First-principles data

| formula | space group | case | method | remark | result | observed |
|---|---|---|---|---|---|---|
| rhombohedral vanadium(IV) sulfide | R3m, #160 | - | PBE+D3(BJ) | - | volume 16.2 Å³/atom | - |
| FeNbS4 | P-6m2 | - | GGA-PBE | - | net moment 0.28 μB/atom | - |
| trigonal In$_{3}$SbAs$_{2}$ | P3m1, #156 | - | LAK | - | volume 32.4 Å³/atom | - |
| rhombohedral ordered ZnS$_{0.5}$Se$_{0.5}$ | R3m, #160 | - | GGA-PBEsol | without LO-TO splitting | top optical phonon 301 cm-1 | - |
| galena (lead sulphide) | Fm-3m, #225 | pressurized to 2 GPa | r²SCAN | - | hole mass (harmonic mean over directions) 0.133 m_e; melting point 1568 K | PbS (Fm-3m) at ambient pressure: melting point = 1110 °C, or 1383 K; PbS (halite, Fm-3m) at ambient pressure: hole mass = 0.1 m_e (density-of-states) |
| monoclinic GaInPAs | Pm, #6 | ε$_{biax}$ = +1.5% in the (100) plane | GGA-PBEsol | - | volume 24.5 Å³/atom | - |
| monoclinic GeSi$_{2}$O$_{6}$ | C2, #5 | - | GGA-PBEsol | - | energy of formation -2.48 eV/atom | - |
| tetragonal Co$_{2}$RhNb | P4/mmm, #123 | - | PET-OMat-S (machine-learned potential) | - | elastic constant C44 166.0 GPa; Poisson's ratio (Hill average) 0.263; longitudinal speed of sound in a polycrystal 6.246 km/s; transverse speed of sound in a polycrystal 3.541 km/s; elastic Debye temperature 497.7 K | - |
| InBP2 | P-4m2 | +1% biaxial strain in the (001) plane | GGA-PBE | without LO-TO splitting | top optical phonon 623 cm-1 | - |
| orthorhombic HgMn$_{2}$LiF$_{7}$ | Imma, #74 | - | r²SCAN | - | largest spin moment on one atom 4.580 μB | - |
| orthorhombic TaTiSiGe | Pmm2, #25 | uniaxially strained by -2% along [010] | r²SCAN | - | volume 15.7 Å³/atom | - |
| rhombohedral Co$_{12}$TaTi$_{3}$ | R-3m, #166 | ε$_{biax}$ = -1.2% in the (0001) plane | MACE-MPA-0 (machine-learned potential) | - | energy relative to the unstrained cell 4.607 meV/atom; mean in-plane stress, positive in tension -5.314 GPa | - |
| tetragonal Co$_{2}$LaCeSi$_{2}$ | P4mm, #99 | - | r²SCAN | doubtful: it includes the strain energy of another functional's geometry | energy of formation -0.64 eV/atom | - |
| trigonal Ga$_{3}$InSb$_{2}$N$_{6}$ | P3m1, #156 | keeping the InGa$_{3}$Al$_{2}$N$_{6}$ lattice | GGA-PBEsol | - | density of states within about 0.4 eV of the Fermi level 0.123 states/eV per atom | - |
| SnZnS2 | R-3m | +3% uniaxial strain along [0001] | DFT-LDA | - | volume 23.7 Å³/atom | - |
| monoclinic WHf$_{3}$Si$_{2}$ | C2, #5 | - | optB88-vdW | - | density of states within about 0.4 eV of the Fermi level 0.563 states/eV per atom | - |